DFT results

HSE predicts that FeCaOTe [P21/m, No. 11] (on the lattice of CaFeOSe) has a calculated band gap of 2.28 eV.